Within r2SCAN+rVV10, an α-Ti3SiC2(0001)/cubic PbS(111) stack is found to have a shortest nearest-neighbor distance across the interface of 2.41 Å and an interfacial dipole of 1.38 eV.

the BaGe/Ge(111) interface was studied in r2SCAN, where its energy per unit interface area equals 0.234 J/m^2.

a hexagonal La(0001)/trigonal SrZn2As2(0001) stack was studied in r2SCAN+rVV10 with HSE06 band edges (remark: this method failed a lab check: a barrier's change between two metals on one substrate), where its barrier height ΦBn equals 0.500 eV and its barrier height ΦBp equals 0.588 eV.

Within r2SCAN+rVV10 with HSE06 band edges, P21/c SrBiO3(010) on Fm-3m CaS(100) is found to have a hole barrier from the film into the substrate of 0.116 eV and an electron barrier from the substrate into the film of -2.19 eV.